Task: estimate the DFT (LDA) result for the polar Pca2₁ phase of HfO2 with 3.12 cat.% Ca and compensating vacancies on 1.56% of O sites ((001)-oriented film at -1% epitaxial strain, biaxial, one Hf31CaO63 special quasirandom structure, uniform switching through the Pbcm phase, oxygen ions passing through the cation planes) (remark: the same calculation in r2SCAN+rVV10 missed its lab check; real films switch at far lower fields).
Answer: intrinsic coercive field from the path's steepest slope (forward) 22.9 MV/cm and intrinsic coercive field from the path's steepest slope (backward) 21.5 MV/cm

Task: estimate the DFT-PBEsol result for the band of the C-H stretch of CH2 bonded to C and N (the higher in wavenumber of 2 such; 2 modes per cell) at the reacting site after the step Hf(NEtMe)4 → Hf(NEtMe)3* + NEtMe* on bare Si(100), with buckled dimers (p(2×2)) (1.2 nm² cell) (remark: not checked against measurements; the product may have lower forms; rough, from few k-points).
Answer: infrared intensity (per cell, summed over both in-plane directions) 15 km/mol

Task: estimate the RPBE//rev-vdW-DF2 result for *Ta(CH3)3Cl2 + *AlI3 → *Ta(CH3)3Cl + *AlClI3 on Al-terminated Al3Ta(110) (remark: an adsorbed state has a lower form, perhaps behind a barrier; no saddle was found on the path; further bonds break past the saddle).
Answer: energy of the proposed path's top above the separately adsorbed reactants 0.76 eV

Q: What does RPBE ΔSCF on r²SCAN+rVV10 geometries give for a C atom (in C14H17Ru; bonded to 2 H and 2 C; one of 2 alike) of the adsorbed product of the step Ru(EtCp)2 → C14H17Ru* + H* (Ru(EtCp)2 dissociates at a C-H bond of an ethyl's CH3) on (2×2)-O_fcc/Ir(111) at θ_O = 0.25 (adsorbed at a surface density of 0.98 × 10¹⁴ per cm²) (remark: its lab check passed, but had no case like this; the product may have lower forms)?
A: The core-level C 1s binding energy (from the Fermi level, calibrated to one measured line) is 283.66 eV.